Calculated properties

Formula, Symmetry, Theory, Minimum optical phonon frequency ω_min at the Γ point (imaginary modes negative) [1/cm]
Ga₃InAs₃N, "Pm, #6", PET-OMat-S (machine-learned potential), 47.91
RuV₂, "P4/mmm, #123", r²SCAN, 98.07
Ag₃Pt, "Pm3̄m, #221", EAM (force field), 103.0
CaB₂SiO₆, "R3̄, #148", HSE06, 192.6